Simulation summary

Compound & Space group & Case & Functional & Workfunction [eV] & experiment \\
\hline
(0001) Li2ZnSi surface & P6_3/mmc, no. 194 & - & r2SCAN & 2.23 & - \\
PbMo6S8 & R-3 & (11-20) surface & r2SCAN & 5.31 & - \\
(110) La2Pd3Si surface & Pmm2, no. 25 & - & r2SCAN & 2.93 & - \\
(011) ThRhCd2 surface & Cmcm, no. 63 & - & r2SCAN & 3.54 & - \\
BiInO2 & P63/mmc & (10-11) surface & r2SCAN & 4.51 & - \\
(105) CaMn2Ge2 surface & I4/mmm, no. 139 & - & r2SCAN & 3.59 & - \\
V5C2 & C2/m & (131) surface & r2SCAN & 3.78 & - \\
(100) Y3Ru2Ga9 surface & Immm, no. 71 & - & r2SCAN & 4.24 & - \\
Sc4GeS2 & Cmcm & (011) surface & r2SCAN & 2.78 & - \\
Ti3ZnO & P4/mbm & (100) surface & PBEsol & 2.90 & - \\
(10-14) Pd3Ge4 surface & R-3m, no. 166 & - & r2SCAN+rVV10 & 4.60 & - \\
(631) Nb8Ru surface & I4/mmm, no. 139 & - & r2SCAN & 3.74 & - \\
(201) Hf2Ti2N3 surface & C2/m, no. 12 & - & r2SCAN & 3.41 & - \\
(10-16) BaTh3As4 surface & P6_3/mmc, no. 194 & - & r2SCAN+rVV10 & 3.22 & - \\
(11-20) C40 tantalum disilicide surface & - & - & r2SCAN & 4.29 & TaSi2 (P6222): work function = 4.71 eV (298 K) \\
(131) Fe2Co3Si surface & Cmmm, no. 65 & - & r2SCAN & 4.82 & - \\
(100) MnPd4 surface & Cmmm, no. 65 & - & r2SCAN & 4.73 & - \\
(221) Pt5ZnAl2 surface & Cmmm, no. 65 & - & r2SCAN & 5.14 & - \\
(012) Fe2Ni5Ga surface & Fmmm, no. 69 & - & r2SCAN & 4.90 & - \\
(10-11) AlB2-type scandium diboride surface & - & - & r2SCAN & 3.74 & ScB2 (P6/mmm): work function = 2.9 eV (298 K) \\
(001) Sc5Rh surface & C2/m, no. 12 & - & r2SCAN & 3.22 & - \\
RaAs8 & P-1 & (101) surface & r2SCAN & 3.31 & - \\
Ce11O20 & P-1 & (20-1) surface & r2SCAN & 3.70 & - \\
(30-31) TbPt2Cu3 surface & P6/mmm, no. 191 & - & r2SCAN & 4.05 & - \\
(021) PuBi2 surface & Cmcm, no. 63 & - & r2SCAN+rVV10 & 4.08 & - \\
(10-13) Re2C surface & P6_3/mmc, no. 194 & - & r2SCAN & 4.98 & - \\
(111) CsCl-type ScPt surface & - & - & r2SCAN & 3.54 & - \\
HfZr2C & R-3m & (10-17) surface & r2SCAN & 3.48 & - \\
(151) Ca3Au2Bi2 surface & Cmmm, no. 65 & - & r2SCAN & 3.51 & - \\
(10-10) Zr6CuBi2 surface & P-62m, no. 189 & - & r2SCAN & 3.79 & - \\
Zr2Ni6Cu & C2/m & (100) surface, no spin & r2SCAN & 4.05 & - \\
(211) BaAgGa6 surface & P4/mmm, no. 123 & - & r2SCAN & 3.50 & - \\